Calculated properties

When the elementary step HCOOH* → CHOH* + O* on EtCp-covered Ru(0001) (1.9 EtCp nm⁻²) (supercell area of 1.59 nm²) is calculated with RPBE//rev-vdW-DF2, the activation barrier from the adsorbed reactant is 1.21 eV.